DFT results

Within hybrid DFT (HSE06), AgGaTe2O8 (C2/m) (remark: doubtful: it relaxed to a cell whose proportions differ from the given one's by over 8%) is found to have an atomic volume of 16.0 Å3/atom.
K<sub>2</sub>HfWO<sub>6</sub> (Fm-3m) was studied in DFT-PBEsol, where its K<sub>0</sub> equals 188 GPa.
Within DFT-PBEsol, W<sub>3</sub>NbC<sub>2</sub>Si<sub>2</sub> (P3m1) is found to have a second-order elastic constant C<sub>33</sub> of 341.9 GPa, a second-order elastic constant C<sub>44</sub> of 192.4 GPa, a polycrystalline Poisson's ratio ν (Hill average) of 0.316, a longitudinal wave velocity of the polycrystalline aggregate of 5.857 km/s, a S-wave velocity of the polycrystalline material of 3.038 km/s and a θ<sub>D</sub> from elastic constants of 431.4 K.
Al<sub>2</sub>Sn<sub>2</sub>Se<sub>3</sub>S (Fmm2) was studied in LAK, where its DOS within ~0.2 eV of E<sub>F</sub> equals 0.252 states/eV per atom.
Within DD-r2SCANH, Al<sub>3</sub>P<sub>2</sub>As (Imm2) (+0.8% (001) biaxial strain) is found to have a computed band gap of 2.31 eV.
Hf<sub>4</sub>InSnN<sub>2</sub> (P-6m2) was studied in hybrid DFT (HSE06), where its ΔH<sub>f</sub> equals -1.06 eV/atom.
Within M11-L, KYS<sub>2</sub> (P-3m1) is found to have a median photon energy of the optical transitions of 6.038 eV.
Within DFT-PBEsol, Na<sub>4</sub>RaP<sub>2</sub> (R-3m) is found to have a direction-averaged hole mass m<sub>h</sub> (harmonic mean) of 0.796 m0, a VRH shear modulus G of 19.00 GPa, a VRH-averaged elastic modulus E of 47.09 GPa, a second-order elastic constant C<sub>11</sub> of 63.07 GPa and a second-order elastic constant C<sub>12</sub> of 21.14 GPa.
KGaAsH (P3m1) was studied in DFT-PBEsol, where its second-order elastic constant C<sub>33</sub> equals 35.54 GPa, its second-order elastic constant C<sub>44</sub> equals 21.24 GPa, its polycrystalline Poisson's ratio ν (Hill average) equals 0.226, its longitudinal wave velocity of the polycrystalline aggregate equals 4.188 km/s, its S-wave velocity of the polycrystalline material equals 2.493 km/s and its θ<sub>D</sub> from elastic constants equals 298.6 K.
Within r2SCAN+D3(BJ)-ATM, LaCuZnGa<sub>2</sub> (I-4m2) is found to have a ΔH<sub>f</sub> of -0.54 eV/atom.
Within DFT (r2SCAN), PdTl2Br6 (Fm-3m) (remark: doubtful) is found to have a direction-averaged hole mass m<sub>h</sub> (harmonic mean) of 1.173 m0.
CrB-type YSi (Cmcm) was studied in CHGNet 0.3.0 (machine-learned potential), where its lowest ω<sub>opt</sub>(Γ) (< 0 if imaginary) equals 66.51 cm⁻¹.